Simulation summary

zinc-blende ZnS, Re_Zn, dopant: Re, 6.25%
functional: GGA-PBEsol
net spin moment of the cell: 1 μB
largest spin moment on one atom: 0.397 μB

ordered HfTa0.5Nb1.5C3 (P-3m1, No. 164), neutral V_C (next to 6 Nb), 48-atom supercell
functional: r²SCAN
mean outward shift of the defect site's first shell of neighbours: 0.070 Å
largest shift of a host atom: 0.077 Å

Ti8CN4 (R-3m), neutral N vacancy (site 2 of 2), 26-atom cell, from the pure elements
functional: HSE
remark: doubtful: it includes the strain energy of another functional's geometry
formation energy: 4.45 eV

ordered In0.25Al0.75As0.5Sb0.5 (R3m, No. 160)
functional: TASK
computed widest gap near the Fermi level: 1.494 eV
computed gap between filled and empty levels: 1.494 eV

LiF (I4/mmm), neutral Li vacancy, under -1.6% of biaxial strain in the (001) plane, 32-atom cell, F-rich
functional: PBEsol+D3
formation energy: 0.93 eV

Sc5AuCu4 (P4/mmm, No. 123)
functional: r²SCAN
lattice constant a: 3.258 Å
lattice constant c: 16.44 Å
density: 6.431 g/cm³
mean distance to the nearest neighbour: 2.820 Å
shortest distance between two atoms: 2.809 Å

ordered In0.25Ga0.75P0.75Sb0.25 (P3m1, No. 156), (11-20) surface, slab thickness = 4.0 Å
functional: GGA-PBEsol
electron affinity: 3.82 eV

WCr (Pm-3m, No. 221), (1 1 0) surface, slab thickness = 4.2 Å
functional: LDA
work function: 4.88 eV

Pt2Ni3 (I4/mmm, No. 139)
functional: HSE
computed band gap: 0.00 eV

Ti3Au4Al (I4/mmm, No. 139), (1 0 0) surface, slab thickness = 8.8 Å
functional: HISS
remark: doubtful
work function: 4.11 eV

MgMnRhPt, (110) film, slab thickness of about 9 Å
functional: HSE
computed band gap: 0.00 eV

HfTaCN (R-3m, No. 166)
functional: HSE
density of states within about 0.2 eV of the Fermi level: 0.243 states/eV per atom

In2AlAs3 (C2221, No. 20), (1 1 0) surface, slab thickness = 11.3 Å
functional: WC
remark: doubtful: it includes the strain energy of another functional's geometry
surface energy: 0.83 J/m2

MgHg2Te3 (Imm2, No. 44), (0 1 0) surface, slab thickness = 13.8 Å
functional: GGA-PBEsol
electron affinity: 4.41 eV

ScHfAu4 (C2/m, No. 12), (0 1 0) surface, slab thickness = 3.5 Å
functional: optB88-vdW
remark: doubtful: it includes the strain energy of another functional's geometry
surface energy: 1.71 J/m2

ZrRuCoGa (F-43m)
functional: r²SCAN+SOC
density of states within about 0.4 eV of the Fermi level: 0.206 states/eV per atom

TiP2O6F2 (P-3m1), sheet, 2 layers
functional: LDA
ionization energy: 8.02 eV

Ta6Ru7 (R-3m, No. 166), (10-11) surface, slab thickness = 13.1 Å
functional: BEEF-vdW
work function: 4.35 eV

RhAuIn4, (101) film, ≈7-Å-thick layer, film plane {111} in the underlying cubic frame, outermost In exchanged for Ga
functional: HISS+SOC
computed band gap: 0.00 eV

ordered Zr0.8Ti0.2In (P4/mmm, No. 123), (1 1 0) surface, slab thickness = 6.5 Å
functional: GGA-PBEsol
surface energy: 1.43 J/m2

Np (P4/nmm, No. 129), (1 0 0) surface, slab thickness = 9.1 Å
functional: HSE
remark: doubtful: it includes the strain energy of another functional's geometry
surface energy: 1.63 J/m2

Cr2InCl6 (P-31m, No. 162), (10-11) surface, slab thickness = 12.7 Å
functional: r²SCAN
mean distance to the nearest neighbour: 2.421 Å
distance between the film's outermost nuclei: 11.54 Å
shortest distance between two atoms: 2.343 Å

CrMo3C2N2 (P3m1)
functional: SevenNet-l3i5 (machine-learned potential)
lowest optical phonon at the zone centre (negative if imaginary): 41.91 cm⁻¹

Hf2ScNb5C8 (Cmmm, No. 65), widely separated impurity pair
functional: HSE03
remark: doubtful: it includes the strain energy of another functional's geometry
interaction energy of the pair (negative for attraction): 0.085 eV